- single-layer GaSe-structured AlTe atop a polar single layer of α-In2Se3-structured In2S3, 1×1 on 1×1 cells, the polar layer strained to fit, the polar layer's dipole away from GaSe-type AlTe, which lies on its sixfold side: rev-vdW-DF2 (remark: not checked against measurements; rough, as the gap is nearly or fully closed) theoretical band gap 0.0 eV
- a bilayer of HfSSe (S-Hf-Se from the bottom) on HfSSe (Se-Hf-S from the bottom) in AcB AcB stacking, sites lettered from the bottom, anions in capitals: HSE06 on r2SCAN+rVV10 geometries (remark: not checked against measurements) theoretical band gap 1.5 eV
- SrTiO3–SrHfO3 perovskite superlattice with (110) orientation, 2 and 2 cation planes in turn, stress-free, space group Pc: HSE06 on r2SCAN+rVV10 geometries (remark: not checked against measurements) theoretical band gap 4.3 eV
- polar orthorhombic HfO2 (space group Pca2_1) with 6.25% of the cations replaced by Si and 6.25% by Ti, stress-free, one quasi-random Hf28Si2Ti2O64 cell, uniform polarization reversal with the polar and spacer layers swapping roles: HSE06 on r2SCAN+rVV10 geometries (remark: the polar phase is strongly distorted) theoretical band gap (at the transition state) 5.0 eV
- tetragonal (P42/nmc) HfO2 co-doped with 9.38 at.% Al and 9.38 at.% V (cation basis), stress-free, one quasi-random Hf26Al3V3O64 cell: HSE06 (remark: not checked against measurements; the tetragonal cell is distorted, and is tetragonal only on average) theoretical band gap (counting any defect levels) 3.7 eV
- polar orthorhombic Hf0.5Zr0.5O2 (space group Pca2_1) with 6.25% of the cations replaced by Mg and 12.5% by Nb, stress-free, one quasi-random Hf13Zr13Nb4Mg2O64 cell, uniform polarization reversal with the polar and spacer layers swapping roles: HSE06 on r2SCAN+rVV10 geometries theoretical band gap (at the transition state) 4.2 eV
- wurtzite ZnO with Co on 4.17% of the cation sites, stress-free, one quasi-random Zn46Co2O48 cell: HSE06 (remark: this method missed its lab check) theoretical band gap (counting any defect levels) 2.0 eV
- antipolar Pbca-HfO2 with 6.25% of the host cations replaced by lanthanum and 6.25% by tantalum, clamped to the polar phase's (001) plane at -2% biaxial strain, in its own lowest orientation, one quasi-random Hf28La2Ta2O64 cell: r²SCAN (remark: not checked against measurements) theoretical band gap (counting any defect levels) 4.0 eV
- Ca/Hf co-substituted wurtzite AlN with cation-site fractions of 8.33% Ca and 8.33% Hf, (0001) film at -3% biaxial strain, one quasi-random Al40Ca4Hf4N48 cell, uniform polarization reversal through the layered hexagonal structure: HSE06 on r2SCAN+rVV10 geometries theoretical band gap (at the transition state) 3.6 eV
- layered hexagonal (held flat) Al0.75Sc0.25N with O on 6.25% of the anion sites and compensating vacancies on 2.08% of the cation sites, clamped to the wurtzite phase's (0001) plane at 0% biaxial strain, one quasi-random Al35Sc12N45O3 cell: r²SCAN (remark: the same calculation in HSE06 missed its lab check) theoretical band gap (counting any defect levels) 2.3 eV
- monolayer boron phosphide on a polar monolayer of CuInP2Se6, 2×2 on 1×1 cells, the polar layer strained to fit, the polar layer's dipole towards boron phosphide, which lies on its side with the Cu: rev-vdW-DF2 (remark: not checked against measurements) theoretical band gap 0.8 eV
- Y-P co-doped m-Hf0.5Zr0.5O2 (P21/c), 6.25 cat% Y and 6.25 cat% P, stress-free, one quasi-random Hf14Zr14Y2P2O64 cell: LDA (remark: not checked against measurements) theoretical band gap (counting any defect levels) 3.6 eV
- layered hexagonal (held flat) AlN with Mg on 12.5% of the cation sites and Hf on 12.5% of the cation sites, with the dopants filling adjacent basal planes in turn, stress-free, Al36Mg6Hf6N48 cell: PBEsol (remark: the same calculation in HSE06 missed its lab check) theoretical band gap (counting any defect levels) 2.6 eV
- HfO2:Tb (Pca2₁, 12.5% cation-site substitution, 3.12% of O sites vacant for charge balance), stress-free, one quasi-random Hf28Tb4O62 cell, uniform polarization reversal with the polar and spacer layers swapping roles: HSE06 on r2SCAN+rVV10 geometries (remark: 4f levels left out) theoretical band gap (at the transition state) 5.5 eV
- HfO2:Sc (Pca2₁, 12.5% cation-site substitution, 3.12% of O sites vacant for charge balance), (001) film at 0% biaxial strain, one quasi-random Hf28Sc4O62 cell, uniform polarization reversal through the tetragonal structure: HSE06 on r2SCAN+rVV10 geometries (remark: the tetragonal structure is distorted) theoretical band gap (at the transition state) 5.8 eV
- bilayer of BiTeI (I-Bi-Te from the bottom) on BiTeI (Te-Bi-I from the bottom) in AbC AcB stacking, sites lettered from the bottom, anions in capitals: HSE06 on r2SCAN+rVV10 geometries (remark: not checked against measurements) theoretical band gap 2.0 eV
- AlN with dual cation substitution by In (8.33%) and Gd (8.33%) in the layered-hexagonal (h-BN-type) phase, layers held planar, stress-free, one quasi-random Al40In4Gd4N48 cell: r²SCAN (remark: the same calculation in HSE06 missed its lab check; 4f levels left out) theoretical band gap (counting any defect levels) 2.8 eV
- monoclinic (P21/c) HfO2 with Gd on 12.5% of the cation sites and F on 6.25% of the anion sites, stress-free, one quasi-random Hf28Gd4O60F4 cell: r2SCAN+rVV10 (remark: not checked against measurements; 4f levels left out) theoretical band gap (counting any defect levels) 4.7 eV
- vacancy-compensated Ca-doped wurtzite AlN (Ca on 6.25% of cation sites, vacancies on 2.08% of N sites), stress-free, one quasi-random Al45Ca3N47 cell, lowest unconstrained path found for polarization reversal in 48 formula units: HSE06 on r2SCAN+rVV10 geometries theoretical band gap (at the transition state) 2.7 eV
- layered hexagonal (held flat) Al0.67Sc0.33N with As on 4.17% of the anion sites, stress-free, one quasi-random Al32Sc16N46As2 cell: r2SCAN+rVV10 (remark: the same calculation in HSE06 missed its lab check) theoretical band gap (counting any defect levels) 1.6 eV
- P42/nmc tetragonal HfO2, Na on 6.25% of cation sites, compensating O vacancies on 4.69% of O sites, stress-free, one quasi-random Hf30Na2O61 cell: LDA (remark: not checked against measurements; the tetragonal cell is distorted, and is tetragonal only on average) theoretical band gap (counting any defect levels) 4.3 eV
- (Li, Y)-codoped ZnO in the rocksalt structure (16.7% and 16.7% of cation sites, respectively), stress-free, one quasi-random Zn32Li8Y8O48 cell: PBEsol (remark: the same calculation in HSE06 missed its lab check) theoretical band gap (counting any defect levels) 1.8 eV
- Hf0.5Zr0.5O2:Mg (Pca2₁, 6.25% cation-site substitution, 3.12% of O sites vacant for charge balance), clamped to the polar phase's (111) plane at 0% biaxial strain, in its own lowest orientation, one quasi-random Hf15Zr15Mg2O62 cell: HSE06 on r2SCAN+rVV10 geometries (remark: not checked against measurements) theoretical band gap (counting any defect levels) 5.4 eV
- HfO2:Y (Pca2₁, 12.5% cation-site substitution, 3.12% of O sites vacant for charge balance), (111) film at -2% biaxial strain, one quasi-random Hf28Y4O62 cell: HSE06 on r2SCAN+rVV10 geometries (remark: not checked against measurements) theoretical band gap (counting any defect levels) 5.5 eV